LAK run on α-quartz SiO2 (P3221) finished: median energy of optical excitations = 14.54 eV
HSE06 run on monoclinic CdZnMg₂O₄ (C2/m) finished: median energy of optical excitations = 10.76 eV
PBEsol run on BaIn4O7 (Pmmn) finished: median energy of optical excitations = 7.162 eV
HSE06+BSE run on cubic Sn₃P₄ (P4̄3m) finished: median energy of optical excitations = 3.732 eV
r2SCAN run on chalcopyrite magnesium silicon arsenide finished: median energy of optical excitations = 4.536 eV
TASK run on hexagonal tungsten(VI) oxide (P6₃22) finished: median energy of optical excitations = 4.929 eV
G0W0+BSE run on tetragonal CuAgPb₂S₂F₂ (P4̄m2) finished: median energy of optical excitations = 4.220 eV
PBEsol run on tetragonal bismuth(III) oxide (P4̄2₁c) finished: median energy of optical excitations = 5.198 eV
PBEsol run on tetragonal LiNaFr₂Se₂ (P4̄m2) finished: median energy of optical excitations = 5.184 eV
r2SCAN run on ThTlCuSe3 (Cmcm) finished: median energy of optical excitations = 4.798 eV
PBEsol run on monoclinic Bi₂Sr₂O₇ (C2/m) finished: median energy of optical excitations = 5.027 eV
rev-vdW-DF2 run on trigonal H₂Ca₂O₃ (P3̄m1), -0.8% uniaxial strain along [11-20] finished: median energy of optical excitations = 9.515 eV, strain energy = 0.349 meV/atom, σ_uniaxial (tensile > 0) = -0.912 GPa